## wurtzite-type GaN with beryllium substituted on 8.33% and hafnium on 8.33% of the cation sites, zero external stress, random alloy modelled by one Ga40Be4Hf4N48 SQS
LDA results
remark: not checked against measurements
piezoelectric coupling coefficient kt^2: 2.6 %

## w-ZnS:Cd with Cd at 16.7% of cation sites, zero external stress, random alloy modelled by one Zn40Cd8S48 SQS
r2SCAN+rVV10 results
remark: not checked against measurements
piezoelectric coupling coefficient kt^2: 0.7 %

## wurtzite ZnO with Na on 8.33% of the cation sites and compensating vacancies on 4.17% of the O sites, stress-free, one quasi-random Zn44Na4O46 cell
r2SCAN results
remark: not checked against measurements
piezoelectric coupling coefficient kt^2: 8.3 %

## w-ZnO:Ca with Ca at 25% of cation sites, (0001) film, biaxial strain ε = +2%, one quasi-random cation arrangement in a Zn36Ca12O48 cell
PBEsol results
remark: not checked against measurements
piezoelectric coupling coefficient kt^2: 22.5 %

## wurtzite-type GaN with calcium substituted on 12.5% and germanium on 12.5% of the cation sites, zero external stress, random alloy modelled by one Ga36Ca6Ge6N48 SQS
r2SCAN+rVV10 results
remark: not checked against measurements
piezoelectric coupling coefficient kt^2: 2.4 %